DFT results

DFT (r2SCAN) gives the Hf2TaC2N (11-20) surface (P3m1, No. 156) (d_slab = 4.8 Å) a D(E) averaged from about 0.2 eV below to about 0.2 eV above EF of 0.403 states/eV per atom.
DFT-PBEsol predicts that the A15 chromium (111) surface (d_slab = 4.2 Å) (remark: doubtful) has a D(E) averaged from about 0.2 eV below to about 0.2 eV above EF of 1.544 states/eV per atom, a spin polarisation in the vicinity of the Fermi level of 12.28 % and a maximum local spin moment of 2.255 μ_B.
r²SCAN+SOC gives the Zr3Ti2TaN6 (010) surface (C2/m, No. 12) (d_slab = 4.7 Å) a D(E) averaged from about 0.2 eV below to about 0.2 eV above EF of 0.547 states/eV per atom.
DFT (LDA) predicts that the (0001) surface of Rh2In3 (P-3m1) (21.9 Å film) has a D(E) averaged from about 0.2 eV below to about 0.2 eV above EF of 0.548 states/eV per atom.